the reaction COOH* → CO* + OH* on W(110) | harmonic transition-state theory on r2SCAN+rVV10//rev-vdW-DF2 (remark: the same calculation in rev-vdW-DF2 missed its lab check on barriers) | log10(k1/s⁻¹), forward step, T = 200 °C: 8.7 | log10(k1/s⁻¹), forward step, T = 300 °C: 9.5 | log10(k1/s⁻¹), forward step, T = 400 °C: 10.0 | log10 of the site-normalized backward rate constant in s⁻¹ at unit coverages, 300 °C: -2.2
gas-phase reaction e + Sb(CF3) → Sb⁺ + CF3 + 2e | CCSD(T)//ωB97X-D3(BJ) (remark: not checked against measurements; an atom's spin-orbit lowering may be too small) | thermochemical threshold at 0 K: 10.68 eV
amorphous In-Ga-Zn oxide (In:Ga:Zn = 1:2:1), mean spectrum of 8 random O atoms, defect-free, quenched sample 3, 1 eV broadening, energy scale calibrated to ZnO's measured peak | LAK with a full core hole on r2SCAN geometries (remark: not checked against measurements; a learned potential made the glass) | O K-edge XAS peak cross-section (1st of 2 peaks): 1.03 Mb | O K-edge absorption cross section at the 2nd of 2 peaks: 0.72 Mb
β-silicon nitride, interstitial Si, charge -3, C3h symmetry, atom: the defect's Si, with 3 Si and 3 N as neighbours | r2SCAN meta-GGA | maximum eigenvalue of the atom's 3×3 on-site Hessian block (all other atoms frozen): 21.3 eV/Å² | intermediate principal value of the onsite force-constant tensor Φii (all other atoms clamped): 21.2 eV/Å² | on-site force constant along the softest direction (all other atoms fixed): 5.37 eV/Å²
initially bare α-quartz SiO2(0001), closed by siloxane bridges, after adsorbing 3.5 HF per nm², 1.44 nm² cell | r2SCAN+rVV10 (remark: a rebuilt layer, which a real surface needn't reach) | average Bader charge, before surface modification, on surface Si atoms that receive 1 added F: 3.35 e | average Bader charge on surface Si atoms with 1 added F, after surface modification: 3.37 e | pre-modification average Si–O back-bond distance (bonds that remain unbroken) at surface Si sites that bind 1 added F: 1.605 angstrom | average length of the unbroken Si–O back bonds after surface modification, for surface Si atoms with 1 added F attached: 1.611 angstrom
NiSi (space group Pmmn), r2SCAN structure, axes a < b < c | DFT (PBEsol) | ballistic conductance per unit area across the (111) plane: 0.561 ×10¹⁵ S/m²
bare wurtzite ZnO(10-10), ordered monolayer of the phosphonic acid C12H27O3P (R-PO(OH)2 → RPO3H* + H*, R = dodecyl, H* on a surface anion), 3.98 molecules per nm², 2 per cell | rev-vdW-DF2 (remark: this kind of calculation missed its lab check; such tilts were far too large; a proton has passed between the heads, so the equation gives their average form) | average tilt of the tails away from the perpendicular to the surface: 44 °
vanadium (space group No. 229), O trapped at a vacancy, vacancies in equilibrium, under 1 bar of O2, if no compound forms | r2SCAN meta-GGA (remark: not checked against measurements; run without spin, though r2SCAN would give the crystal moments; beyond the dilute limit, so only a formal value) | log10 of the oxygen solubility (atoms per host atom) at 100 °C: 30.3 | log10 of the oxygen solubility (atoms per host atom) at 400 °C: 15.0 | log10 of the oxygen solubility (atoms per host atom) at 800 °C: 8.0
amorphous WO3 slab with a surface OH density of 4.1 per nm², modeling the native oxide on tungsten, reaction [C2H5O]* + MoO2Cl2 → Cl* + [C2H5O]MoO2Cl at a full inhibitor layer of ethanol (bound by EtOH + OH* → C2H5O* + H2O; 3.4 per nm²), less one molecule per cell,, 1.46 nm² cell, gas at 10 Pa | transition-state theory on r2SCAN+rVV10 (remark: not checked against measurements; from a constrained structure, not a true saddle; one patch of a glass that a learned potential made; the true top may be higher; with estimated vibrations) | log10 A (s⁻¹), reaction from the adsorbed state, 400 °C: 13.2 | log10(k/s⁻¹) from the adsorbed state at 400 °C: 5.8
hafnium monosilicide (space group No. 62), (1 1 1) facet, outer planes as cut: Si/Hf/Si/Hf at depths of 0.0/0.7/0.8/1.1 Å, axes: 6.9 × 3.8 × 5.2 Å | RPBE//rev-vdW-DF2 (remark: not checked against measurements) | γ_surf: 1.64 J m⁻²
N_Mo in MoSi2(112) (tetragonal, Si-terminated, site depth 3.1 Å), N relaxes off the site | rev-vdW-DF2 | N height above the topmost atoms of the clean surface: -2.03 angstrom | Δr(N) relative to the lattice site: 1.46 angstrom | shortest N–Si distance: 1.78 angstrom | atoms-in-molecules (AIM) charge of nitrogen: -2.34 e | maximum atomic displacement d_max in the host: 0.61 angstrom
IGZO (space group No. 10), Mn atom occupying a Ga lattice site, Ga and Zn ordered in rows, charge +1, spin 3/2, about Cs symmetry, nucleus: Mn with 5 O at 1.78 to 2.02 Å, part of the defect and with the most spin | DD-PBE0 on HSE06 geometries (remark: transition-metal guests' couplings missed their lab check; the orbital term is left out, and may be large) | A_iso(⁵⁵Mn): -118 MHz | ⁵⁵Mn anisotropic hyperfine coupling b (A∥ = a + 2b): -9.66 MHz
silicon (space group No. 227), interstitial C at the 30° Shockley partial, Burgers vector 1/6⟨112⟩, line along ⟨110⟩, glide plane (111), core structure: glide set, with its core atoms paired along the line, one defect per 15.4 Å of line | HSE06 on r2SCAN geometries (remark: not checked against measurements) | thermodynamically stable defect charge state at the core, midgap Fermi level: 0.00 e | stable q (bulk site, EF − EV = Eg/2): 0.00 e | charge transition level ε(+1/0) in the bulk, relative to the VBM: 0.32 eV | charge transition level ε(0/-1) in the bulk, relative to the VBM: 1.02 eV
a-GaZnO (Ga:Zn = 5:1), O atom (bonded to 2 Ga and 1 Zn; 3.10 Å from the defect) at an O vacancy (charge +2; the missing O was bonded to 1 Ga and 2 Zn; nearest metals Ga at 2.3 Å, Zn at 2.9 Å, Ga at 2.9 Å, Zn at 2.9 Å and Ga at 3.3 Å) | r2SCAN meta-GGA (remark: such values missed their lab check; a learned potential made the glass) | ¹⁷O quadrupole coupling constant (C_Q): 6.71 MHz | quadrupole asymmetry parameter η: 0.54
cubic Laves phase HfMo2 | r2SCAN meta-GGA | lattice parameter a: 7.548 angstrom; vs experiment: a = 7.555 Å (η, MgCu2 type)
CH3CHCH2 adsorbate on Ni-terminated δ-Ni2Si(100) (lattice axes b < a < c) | rev-vdW-DF2 | nearest surface Ni distance from adsorbate C: 2.06 angstrom | longest C–H bond in the adsorbed species: 1.10 angstrom | largest C-C bond length inside the adsorbate: 1.50 angstrom
reaction Ru(acac)3* + O* → Ru(CH3C(O)CHC(CH2)O)(acac)2* + OH* on Ru(0001) precovered with 5.0 O per nm², 1.59 nm² cell, acac: acetylacetonate | harmonic transition-state theory on rev-vdW-DF2 (remark: this method missed its lab check on clean surfaces' barriers; may be too fast, as any rise to the separated fragments isn't counted) | log10 of the forward reaction rate per site in s⁻¹ at unit coverages and 200 °C: 2.4 | log10 of the forward reaction rate per site in s⁻¹ at unit coverages and 300 °C: 4.2 | log10 of the forward reaction rate per site in s⁻¹ at unit coverages and 400 °C: 5.5
Si3≡Si• dangling bond near the Si2N2O/Si(001) interface, 1.0 Å into the Si from interface 2 | HSE06 hybrid DFT (remark: one site in one model; shallow levels aren't counted) | stable charge state at the Si VBM: 0.00 e | thermodynamically stable charge state for EF at the Si CBM: -1 e
gaseous Ga(CH2tBu)Cl2, name: dichloro(neopentyl)gallium | ωB97M-V//ωB97X-D3(BJ) | cation relaxation energy (E_relaxed − E_neutral geometry): -0.80 eV
hafnium silicate (space group No. 141), Sb atom occupying a Hf lattice site, charge +1, atom: O with 1 Si at 1.66 Å, 1 Sb at 2.05 Å and 1 Hf at 2.31 Å, 2.0 Å from the defect | PBEsol ΔSCF on r2SCAN geometries (remark: such values missed their lab check) | O 1s binding energy shift with respect to the pristine bulk: 0.77 eV
an O vacancy in amorphous Ga-Zn oxide (Ga:Zn = 1:2), 156-atom sample no. 4, Fermi level at the conduction band minimum, against ½O2 | DD-PBE0 (remark: a learned potential made the glass; not checked against measurements) | ΔEf of the most stable configuration among the sites, q = +2: 3.99 eV | ΔEf of the most stable configuration among the sites, q = 0: 2.95 eV
fluorinated α-phase Al2O3(0001) with 15.3 F per square nanometre, ligand transfer F* + AlCl3 → Cl* + AlFCl2, which hands Cl to a top Al atom (originally bonded to 3 O and 3 F), 1.37 nm² cell | r2SCAN+rVV10 | ZPE correction to Ea (from the adsorbed state): -0.01 eV | ZPVE correction to the saddle-point energy relative to isolated reactants: 0.01 eV | zero-point vibrational energy correction to the adsorption energy before reaction: 0.02 eV
tetragonal STO (space group No. 140), Cu atom occupying a Ti lattice site, charge -2, spin 1/2, about C1 symmetry, nucleus: Cu with 6 O at 1.98 to 2.11 Å, part of the defect and with the most spin | HSE06 hybrid DFT (remark: not checked against measurements; some of the distortion may be the host's own) | nuclear quadrupole coupling constant e²qQ/h of ⁶³Cu: -144 MHz | η: 0.45
zinc-blende AlAs (space group F-43m), B on As's site | HSE06 hybrid DFT | charge-state transition level (0/-) referenced to the VBM: 0.35 eV | charge-state transition level (0/-) under the CBM: 1.74 eV | charge-state transition level (-/2-) referenced to the VBM: 0.81 eV | charge-state transition level (-/2-) under the CBM: 1.28 eV